DFT results

crystal; space group; functional; remark; E_f [eV/atom]; expt.
magnesium cadmium zinc selenide (MgCd3Zn3Se7); R3m; DFT (PBEsol); -; -0.68; -
AuAgGa2; Fm-3m; MS2; doubtful: it includes the strain energy of another functional's geometry; -0.03; -
scandium yttrium nitride (ScYN2); C2/m; DFT (PBE); -; -1.77; -
Ir5NiGe3Si3; Imm2; SevenNet-l3i5 (machine-learned potential); -; -0.29; -
cubic spinel ZnIn2O4; -; SevenNet-l3i5 (machine-learned potential); -; -1.52; -
Sr3RuCoO7; I4mm; PBE+U; -; -2.35; -
BaMgHfZrO6; Pmmm; BLYP; doubtful: it includes the strain energy of another functional's geometry; -3.16; -
Co3Ag; P-6m2; r2SCAN meta-GGA; doubtful: it includes the strain energy of another functional's geometry; 0.27; -
Cu2V3S6Te; P-62m; DFT-LDA; -; -0.86; -
scandium aluminum indium nitride (Sc3Al2InN6); C2/m; DFT-LDA; doubtful: it includes the strain energy of another functional's geometry; -1.61; -
ZrSi5N8; R-3m; r2SCAN meta-GGA; -; -0.97; -
ZrCoH3; Cmcm; SevenNet-l3i5 (machine-learned potential); -; -0.40; -
CrB-type YSi; -; PET-MAD-S 1.6 (machine-learned potential); -; -0.92; formation enthalpy = -135 kJ/mol, or -0.698 eV/atom (298 K)
GeSiC2; R3m; DFT (PBE); -; 0.29; -
hafnium zirconium nitride (HfZrN2); P3m1; DFT (PBE); -; -1.71; -
copper zinc zirconium selenide (Cu2ZnZrSe4); I-42m; PET-MAD-S 1.6 (machine-learned potential); -; -0.76; -
TlAlPAs; Pmm2; PET-OMat-S (machine-learned potential); -; -0.16; -
TaMoS2Te2; P-6m2; PBE+D3(BJ); -; -0.73; -
Mn2V8CGe6; P-31m; DFT (PBE); -; -0.35; -
HgZnSSe; P3m1; DFT (PBE); -; -0.42; -
NbTa2 intermetallic; P-3m1; PBEsol+SOC; doubtful: it includes the strain energy of another functional's geometry; 0.29; -
lanthanum yttrium scandium oxide (La2Y2Sc2O9); P3m1; MACE-MPA-0 (machine-learned potential); -; -3.52; -
B2NP; P-4m2; r2SCAN meta-GGA; -; -0.36; -
lead aluminum hafnium oxide (PbAl2HfO6); P4/mmm; TPSS; doubtful: it includes the strain energy of another functional's geometry; -2.62; -